First-principles data

DFT (r2SCAN) gives tetragonal Al₂Ir₂CoMnHf₂ (P4̄m2, no. 115) (remark: metallic, and in good metals electrons carry most of the heat) a bulk/shear modulus ratio of 2.26, a speed of sound (longitudinal) of 4.75 km/s, a transverse sound velocity of 2.51 km/s, a mean sound speed of 2.80 km/s, a Debye temperature of 336 K and a minimum lattice thermal conductivity κ_min of 0.88 W/mK.

DFT (r2SCAN) predicts that rhombohedral Mo₆Ta (R3̄, no. 148) (remark: metallic, and in good metals electrons carry most of the heat) has a bulk/shear modulus ratio of 2.19, a speed of sound (longitudinal) of 6.13 km/s, a transverse sound velocity of 3.26 km/s, a mean sound speed of 3.65 km/s, a Debye temperature of 432 K and a minimum lattice thermal conductivity κ_min of 1.1 W/mK.

DFT (r2SCAN) predicts that ThCr2Si2-type Co₂NdSi₂ (remark: metallic, and in good metals electrons carry most of the heat) has a bulk/shear modulus ratio of 1.44, a speed of sound (longitudinal) of 6.27 km/s, a transverse sound velocity of 3.76 km/s, a mean sound speed of 4.16 km/s, a Debye temperature of 499 K and a minimum lattice thermal conductivity κ_min of 1.2 W/mK.

DFT (r2SCAN) gives rhombohedral GaCuF₆ (R3̄, no. 148) a bulk/shear modulus ratio of 1.05, a speed of sound (longitudinal) of 5.07 km/s, a transverse sound velocity of 3.29 km/s, a mean sound speed of 3.60 km/s, a Debye temperature of 481 K and a minimum lattice thermal conductivity κ_min of 1.3 W/mK.

DFT (r2SCAN) predicts that Sc4Rh2Ag (R-3m) (remark: metallic, and in good metals electrons carry most of the heat) has a bulk/shear modulus ratio of 3.19, a speed of sound (longitudinal) of 4.96 km/s, a transverse sound velocity of 2.33 km/s, a mean sound speed of 2.62 km/s, a Debye temperature of 291 K and a minimum lattice thermal conductivity κ_min of 0.74 W/mK.

DFT (r2SCAN) gives monoclinic BaGeAs₂O₈ (C2/m, no. 12) a bulk/shear modulus ratio of 1.50, a speed of sound (longitudinal) of 5.21 km/s, a transverse sound velocity of 3.09 km/s, a mean sound speed of 3.43 km/s, a Debye temperature of 423 K and a minimum lattice thermal conductivity κ_min of 1.1 W/mK.

r²SCAN+rVV10 predicts that C7H6ClNO4S (P-1) has a bulk/shear modulus ratio of 2.42, a speed of sound (longitudinal) of 3.77 km/s, a transverse sound velocity of 1.95 km/s, a mean sound speed of 2.18 km/s, a Debye temperature of 295 K and a minimum lattice thermal conductivity κ_min of 0.88 W/mK.

DFT (r2SCAN) gives tetragonal Ir₄Mg₂Sc₂B (I4/mmm, no. 139) (remark: metallic, and in good metals electrons carry most of the heat) a bulk/shear modulus ratio of 2.79, a speed of sound (longitudinal) of 4.64 km/s, a transverse sound velocity of 2.28 km/s, a mean sound speed of 2.57 km/s, a Debye temperature of 309 K and a minimum lattice thermal conductivity κ_min of 0.84 W/mK.

DFT (r2SCAN) gives TaPt6Ga (P4/mmm) (remark: metallic, and in good metals electrons carry most of the heat) a bulk/shear modulus ratio of 2.72, a speed of sound (longitudinal) of 4.42 km/s, a transverse sound velocity of 2.20 km/s, a mean sound speed of 2.47 km/s, a Debye temperature of 296 K and a minimum lattice thermal conductivity κ_min of 0.80 W/mK.

DFT (r2SCAN) predicts that rhombohedral RuMgF₆ (R3̄, no. 148) has a bulk/shear modulus ratio of 0.96, a speed of sound (longitudinal) of 4.16 km/s, a transverse sound velocity of 2.74 km/s, a mean sound speed of 3.00 km/s, a Debye temperature of 385 K and a minimum lattice thermal conductivity κ_min of 1.0 W/mK.

DFT (r2SCAN) gives orthorhombic Ga₄PdRu₃ (Pmmm, no. 47) (remark: metallic, and in good metals electrons carry most of the heat) a bulk/shear modulus ratio of 2.14, a speed of sound (longitudinal) of 5.70 km/s, a transverse sound velocity of 3.06 km/s, a mean sound speed of 3.42 km/s, a Debye temperature of 426 K and a minimum lattice thermal conductivity κ_min of 1.2 W/mK.

r²SCAN+rVV10 gives orthorhombic antiperovskite Ba₃SiO a bulk/shear modulus ratio of 1.85, a speed of sound (longitudinal) of 3.84 km/s, a transverse sound velocity of 2.15 km/s, a mean sound speed of 2.40 km/s, a Debye temperature of 229 K and a minimum lattice thermal conductivity κ_min of 0.47 W/mK.

DFT (r2SCAN) gives monoclinic SnPd₂Ge (P2₁/c, no. 14) (remark: metallic, and in good metals electrons carry most of the heat) a bulk/shear modulus ratio of 3.19, a speed of sound (longitudinal) of 4.27 km/s, a transverse sound velocity of 2.01 km/s, a mean sound speed of 2.26 km/s, a Debye temperature of 258 K and a minimum lattice thermal conductivity κ_min of 0.68 W/mK.

r²SCAN+rVV10 predicts that monoclinic IrNiSe₄ (P2/m, no. 10) (remark: metallic, and in good metals electrons carry most of the heat) has a bulk/shear modulus ratio of 2.22, a speed of sound (longitudinal) of 3.65 km/s, a transverse sound velocity of 1.94 km/s, a mean sound speed of 2.17 km/s, a Debye temperature of 242 K and a minimum lattice thermal conductivity κ_min of 0.59 W/mK.

DFT (r2SCAN) predicts that orthorhombic Ga₂RuLa₅ (Pbam, no. 55) (remark: metallic, and in good metals electrons carry most of the heat) has a bulk/shear modulus ratio of 2.75, a speed of sound (longitudinal) of 3.24 km/s, a transverse sound velocity of 1.61 km/s, a mean sound speed of 1.80 km/s, a Debye temperature of 174 K and a minimum lattice thermal conductivity κ_min of 0.38 W/mK.

DFT (r2SCAN) predicts that monoclinic BiAg₃F₇ (Cm, no. 8) has a bulk/shear modulus ratio of 4.59, a speed of sound (longitudinal) of 3.23 km/s, a transverse sound velocity of 1.33 km/s, a mean sound speed of 1.50 km/s, a Debye temperature of 179 K and a minimum lattice thermal conductivity κ_min of 0.52 W/mK.

DFT (r2SCAN) gives Y2Ni4CuGe3 (P-4m2) (remark: metallic, and in good metals electrons carry most of the heat) a bulk/shear modulus ratio of 3.38, a speed of sound (longitudinal) of 5.04 km/s, a transverse sound velocity of 2.32 km/s, a mean sound speed of 2.61 km/s, a Debye temperature of 312 K and a minimum lattice thermal conductivity κ_min of 0.87 W/mK.

DFT (r2SCAN) gives SrPtAl2Ge (I4mm) (remark: metallic, and in good metals electrons carry most of the heat) a bulk/shear modulus ratio of 1.75, a speed of sound (longitudinal) of 4.77 km/s, a transverse sound velocity of 2.72 km/s, a mean sound speed of 3.02 km/s, a Debye temperature of 331 K and a minimum lattice thermal conductivity κ_min of 0.77 W/mK.

DFT (r2SCAN) gives monoclinic Pd₄Ti₂ZrAs₄ (Pm, no. 6) (remark: metallic, and in good metals electrons carry most of the heat) a bulk/shear modulus ratio of 2.51, a speed of sound (longitudinal) of 5.11 km/s, a transverse sound velocity of 2.61 km/s, a mean sound speed of 2.92 km/s, a Debye temperature of 337 K and a minimum lattice thermal conductivity κ_min of 0.86 W/mK.

DFT (r2SCAN) predicts that alpha-lithium aluminium hydride has a bulk/shear modulus ratio of 1.43, a speed of sound (longitudinal) of 5.57 km/s, a transverse sound velocity of 3.35 km/s, a mean sound speed of 3.71 km/s, a Debye temperature of 493 K and a minimum lattice thermal conductivity κ_min of 1.4 W/mK.

DFT (r2SCAN) gives CrRh6In5 (Cmmm) (remark: metallic, and in good metals electrons carry most of the heat) a bulk/shear modulus ratio of 2.45, a speed of sound (longitudinal) of 4.98 km/s, a transverse sound velocity of 2.56 km/s, a mean sound speed of 2.87 km/s, a Debye temperature of 338 K and a minimum lattice thermal conductivity κ_min of 0.88 W/mK.

DFT (r2SCAN) gives hexagonal ZnCuY (P6̄m2, no. 187) (remark: metallic, and in good metals electrons carry most of the heat) a bulk/shear modulus ratio of 3.12, a speed of sound (longitudinal) of 4.27 km/s, a transverse sound velocity of 2.03 km/s, a mean sound speed of 2.28 km/s, a Debye temperature of 253 K and a minimum lattice thermal conductivity κ_min of 0.65 W/mK.

DFT (r2SCAN) predicts that tetragonal Cu₄Mg (I4/m, no. 87) (remark: metallic, and in good metals electrons carry most of the heat) has a bulk/shear modulus ratio of 2.79, a speed of sound (longitudinal) of 4.90 km/s, a transverse sound velocity of 2.41 km/s, a mean sound speed of 2.71 km/s, a Debye temperature of 346 K and a minimum lattice thermal conductivity κ_min of 1.0 W/mK.

r²SCAN+rVV10 predicts that Sr3Bi2Te2S4 (R-3m) has a bulk/shear modulus ratio of 1.62, a speed of sound (longitudinal) of 3.56 km/s, a transverse sound velocity of 2.07 km/s, a mean sound speed of 2.30 km/s, a Debye temperature of 221 K and a minimum lattice thermal conductivity κ_min of 0.45 W/mK.

DFT (r2SCAN) predicts that La2CoGa2 (P-1) has a bulk/shear modulus ratio of 2.12, a speed of sound (longitudinal) of 3.60 km/s, a transverse sound velocity of 1.94 km/s, a mean sound speed of 2.16 km/s, a Debye temperature of 224 K and a minimum lattice thermal conductivity κ_min of 0.50 W/mK.

DFT (r2SCAN) gives tetragonal Co₂Si₃P (P4̄m2, no. 115) (remark: metallic, and in good metals electrons carry most of the heat) a bulk/shear modulus ratio of 2.71, a speed of sound (longitudinal) of 7.14 km/s, a transverse sound velocity of 3.55 km/s, a mean sound speed of 3.98 km/s, a Debye temperature of 513 K and a minimum lattice thermal conductivity κ_min of 1.5 W/mK.

DFT (r2SCAN) predicts that tetragonal InPt₃Ca₂Ge₄ (P4̄m2, no. 115) (remark: metallic, and in good metals electrons carry most of the heat) has a bulk/shear modulus ratio of 4.21, a speed of sound (longitudinal) of 3.88 km/s, a transverse sound velocity of 1.65 km/s, a mean sound speed of 1.86 km/s, a Debye temperature of 205 K and a minimum lattice thermal conductivity κ_min of 0.55 W/mK.

DFT (r2SCAN) gives Sc4PtAl (F-43m) (remark: metallic, and in good metals electrons carry most of the heat) a bulk/shear modulus ratio of 2.39, a speed of sound (longitudinal) of 5.02 km/s, a transverse sound velocity of 2.60 km/s, a mean sound speed of 2.91 km/s, a Debye temperature of 313 K and a minimum lattice thermal conductivity κ_min of 0.74 W/mK.

DFT (r2SCAN) predicts that monoclinic Al₃Mg₉Ca (C2/m, no. 12) (remark: metallic, and in good metals electrons carry most of the heat) has a bulk/shear modulus ratio of 1.66, a speed of sound (longitudinal) of 6.44 km/s, a transverse sound velocity of 3.72 km/s, a mean sound speed of 4.13 km/s, a Debye temperature of 438 K and a minimum lattice thermal conductivity κ_min of 0.98 W/mK.

r²SCAN+rVV10 predicts that orthorhombic In₃Te (Imma, no. 74) (remark: metallic, and in good metals electrons carry most of the heat) has a bulk/shear modulus ratio of 4.20, a speed of sound (longitudinal) of 2.65 km/s, a transverse sound velocity of 1.13 km/s, a mean sound speed of 1.27 km/s, a Debye temperature of 124 K and a minimum lattice thermal conductivity κ_min of 0.29 W/mK.

DFT (r2SCAN) gives HfZr3Zn4 (P4/mmm) (remark: metallic, and in good metals electrons carry most of the heat) a bulk/shear modulus ratio of 2.20, a speed of sound (longitudinal) of 4.81 km/s, a transverse sound velocity of 2.56 km/s, a mean sound speed of 2.86 km/s, a Debye temperature of 324 K and a minimum lattice thermal conductivity κ_min of 0.80 W/mK.

DFT (r2SCAN) predicts that trigonal NbBaSbO₆ (P3̄1c, no. 163) has a bulk/shear modulus ratio of 2.42, a speed of sound (longitudinal) of 5.23 km/s, a transverse sound velocity of 2.70 km/s, a mean sound speed of 3.02 km/s, a Debye temperature of 358 K and a minimum lattice thermal conductivity κ_min of 0.94 W/mK.